Calculated properties

Within HSE06+D3(BJ), rhombohedral Se6SiSn2 (R-3, #148) (lattice parameters set to Sn2GeSe6 values) is found to have a calculated smallest valence-to-conduction band gap at the same k-point of 1.317 eV.
gamma-InSe (R3m) (-1% biaxial strain in the (0001) plane) was studied in HSEsol, where its calculated smallest valence-to-conduction band gap at the same k-point equals 1.232 eV. Experimentally, unstrained InSe (rhombohedral, R3m) has a smallest direct gap of 1.35 eV.